Simulation summary

r2SCAN+rVV10 run on lizardite-1T (Mg3H4Si2O9) finished: energy of formation = -2.5 eV per atom [experiment: Mg3H4Si2O9 (chrysotile): formation enthalpy = -2.513 eV/atom (298.15 K)]
r2SCAN+rVV10 run on Sc3FeGa3Sn2 (P-62m) finished: energy of formation = -0.5 eV per atom
r2SCAN+SOC run on CuAgRhI6 (R3) (remark: doubtful: it includes the strain energy of another functional's geometry) finished: energy of formation = -0.4 eV per atom
N12 run on Ti3Nb2C4 (C2/m) (remark: doubtful: it includes the strain energy of another functional's geometry) finished: energy of formation = -0.8 eV per atom
DFT (PBEsol) run on Pb8Cd2Te3SSe6 (Pm) finished: energy of formation = -0.5 eV per atom
r2SCAN meta-GGA run on Zr2TiPdNi3P4 (Pm) finished: energy of formation = -1.0 eV per atom
r2SCAN+rVV10 run on Hf2ZrSnS8 (Pm), two-dimensional (2D) nanosheet, 1-layer-thick film (remark: doubtful: it includes the strain energy of another functional's geometry) finished: energy of formation = -1.5 eV per atom
PET-MAD-S 1.6 (machine-learned potential) run on Ge2Si5C (I-4) finished: energy of formation = 0.1 eV per atom